crystal & space group & theory & energy of formation [eV per atom] \\
\hline
Rb2PdI5 & P4/mmm, #123 & r²SCAN & -0.97 \\